Crystal; Space group; Case; Method; Remark; Result; expt.
Cr1 Si6 Ta2; #21; -; LDA; -; DOS within ~0.2 eV of EF 0.399 states/eV per atom; -
Ge1 Pt1 Ta1; #129; at 6 GPa; LDA (VWN); -; DOS within ~0.2 eV of EF 0.652 states/eV per atom; -
beta′-NbRu; -; at 12 GPa; rSCAN; -; "DOS within ~0.2 eV of EF 1.069 states/eV per atom; ⟨vF⟩ 5.031 10⁵ m/s"; -
trigonal BaSi2; P-3m1; -; r2SCAN; -; DOS within ~0.2 eV of EF 0.276 states/eV per atom; -
Mo1 S4 Zr1; #10; -; LDA; -; DOS within ~0.2 eV of EF 0.613 states/eV per atom; -
B2 Mn1 Ta1; #38; +0.75% biaxial strain in the (010) plane; r2SCAN; -; "DOS within ~0.2 eV of EF 0.259 states/eV per atom; ⟨vF⟩ 4.099 10⁵ m/s; spin polarization near the Fermi level 18.12 %; largest single-site spin moment (m_max) 2.411 Bohr magnetons"; -
Ti; Fm-3m; -; PBEsol; -; "DOS within ~0.2 eV of EF 1.659 states/eV per atom; ⟨vF⟩ 3.539 10⁵ m/s; polycrystalline shear modulus in the Voigt-Reuss-Hill approximation 37.82 GPa; VRH Young's modulus 102.4 GPa; elastic constant C11 142.7 GPa; elastic constant C12 103.3 GPa"; Ti (P63/mmc): shear modulus = 43.8 GPa (293 K, isotropic aggregate), Young's modulus = 120 GPa (polycrystal, 99.4 wt.% purity)
Mg1 Sc2 Ta1; #25; at 8 GPa; PBEsol; doubtful: the average over energy may be far from the value at the Fermi level itself, and can even change the other way; DOS within ~0.2 eV of EF 1.171 states/eV per atom; -
B1 Ge2 Nb1; #160; on the lattice of VBGe2; PBE; -; "DOS within ~0.2 eV of EF 0.313 states/eV per atom; ⟨vF⟩ 6.727 10⁵ m/s"; -
Nb1 Sc1 Te4; #187; -; vdW-DF; -; DOS within ~0.2 eV of EF 1.090 states/eV per atom; -
Au1 Bi3; #123; at 2 GPa; WC; -; "DOS within ~0.2 eV of EF 0.454 states/eV per atom; ⟨vF⟩ 11.24 10⁵ m/s"; -
S6 Sn1 Sr1 Ti2; #123; at 6 GPa; PBE; -; DOS within ~0.2 eV of EF 0.271 states/eV per atom; -
CaMgHf2P4; P4/mmm; +2.25% shear strain between [110] and [001]; r2SCAN; doubtful; DOS within ~0.2 eV of EF 0.194 states/eV per atom; -
LiZnSb; P4/nmm; -; LAK; doubtful; DOS within ~0.2 eV of EF 0.036 states/eV per atom; -
Hf2TiN3; Immm; -; r2SCAN; -; DOS within ~0.2 eV of EF 0.377 states/eV per atom; -
Al1 As1 Ga1 N1; #156; +2.4% uniaxial strain along [11-20]; PW91; -; DOS within ~0.2 eV of EF 0.089 states/eV per atom; -
TiCo2Al; P4/mmm; -; LDA; -; "DOS within ~0.2 eV of EF 0.653 states/eV per atom; ⟨vF⟩ 2.914 10⁵ m/s"; -
LuPd2; I4/mmm; -; WC; -; DOS within ~0.2 eV of EF 0.589 states/eV per atom; -
Mo1 Ta1 W2; #47; -; PBEsol; -; "DOS within ~0.2 eV of EF 0.406 states/eV per atom; ⟨vF⟩ 7.637 10⁵ m/s"; -
titanium(I) fluoride; #131; at 10 GPa; SCAN; -; "DOS within ~0.2 eV of EF 0.914 states/eV per atom; ⟨vF⟩ 2.799 10⁵ m/s"; -
Ge3 Pb1; #115; -; PBEsol; -; "DOS within ~0.2 eV of EF 0.123 states/eV per atom; polycrystalline shear modulus in the Voigt-Reuss-Hill approximation 26.40 GPa; VRH Young's modulus 67.56 GPa; elastic constant C11 88.37 GPa; elastic constant C12 27.49 GPa; elastic constant C13 37.89 GPa"; -
Ni3 Pt1 Si4; #6; +1% biaxial strain in the (001) plane; SCAN; -; DOS within ~0.2 eV of EF 0.261 states/eV per atom; -
CoPt2Cu; P-6m2; -; PBE; -; "DOS within ~0.2 eV of EF 1.033 states/eV per atom; ⟨vF⟩ 3.536 10⁵ m/s; spin polarization near the Fermi level -61.95 %; largest single-site spin moment (m_max) 1.939 Bohr magnetons"; -
AlW3; Fm-3m; -; PBEsol; -; "DOS within ~0.2 eV of EF 0.819 states/eV per atom; ⟨vF⟩ 4.709 10⁵ m/s"; -